Computed values

| Formula | Space group | System | Theory | Remark | Result |
|---|---|---|---|---|---|
| zinc-blende AlAs | - | Ru_Al defect | DD-RSH-CAM | - | maximum stable charge state 1 e |
| alpha-Al2O3 | R-3c | Re_Al defect | DFT-HSE06 | the carriers may be the host's own; a charge may not be stable | maximum stable charge state 4 e |
| α-GeTe | R3m | In_Ge defect | r2SCAN+rVV10 with HSE06 band edges | a further charge may be stable; this method missed its lab check | maximum stable charge state 0.00 e; lowest stable charge state -1 e |
| wurtzite CdS | P63mc | interstitial Cr | DFT-HSE06 | a lower state may be missing; a further charge may be stable; this method missed its lab check | maximum stable charge state 2 e; lowest stable charge state 0.00 e |
| beta-Si3N4 | P6_3/m | B_N defect, at the 2c position, 3 × Si at ⟨d⟩ = 1.73 Å | DD-RSH-CAM | - | maximum stable charge state 2 e; lowest stable charge state -2 e |
| rhombohedral YOF | - | B_F defect | r2SCAN with HSE06 band edges | - | maximum stable charge state 4 e |
| α-AlF3 | - | Ge_Al defect | DFT-HSE06 | this method missed its lab check | maximum stable charge state 1 e; lowest stable charge state -1 e |
| zinc-blende AlP | - | Na_i defect | DFT-HSE06 | a lower state may be missing; this method missed its lab check | maximum stable charge state 1 e; lowest stable charge state 0.00 e |
| C | Fd-3m | Cd on C's site | r2SCAN with HSE06 band edges | a charge may not be stable | maximum stable charge state 2 e |
| YAG (Y3Al5O12) | Ia-3d | interstitial Cu | r2SCAN with HSE06 band edges | a lower state may be missing; the carriers may be the host's own; a charge may not be stable; a further charge may be stable | maximum stable charge state 3 e |
| ZnInGaO4 | R3m | Sc_Zn defect | r2SCAN with HSE06 band edges | a further charge may be stable; this method missed its lab check | maximum stable charge state 1 e; lowest stable charge state 0.00 e |
| cubic ZnTe | - | N_i defect | DD-RSH-CAM | a lower state may be missing; this method missed its lab check | maximum stable charge state 1 e; lowest stable charge state -3 e |
| diamond cubic Si | - | Nb_Si defect | DFT-HSE06 | - | maximum stable charge state 1 e; lowest stable charge state -1 e |
| orthorhombic YF3 | - | Ge_Y defect | r2SCAN with HSE06 band edges | this method missed its lab check | maximum stable charge state 1 e |
| zinc-blende ZnSe | - | Hf_Zn defect | DFT-HSE06 | a further charge may be stable | maximum stable charge state 2 e; lowest stable charge state 0.00 e |
| m-ZrO2 | - | Nb_Zr defect | DFT-HSE06 | this method missed its lab check | maximum stable charge state 1 e; lowest stable charge state -1 e |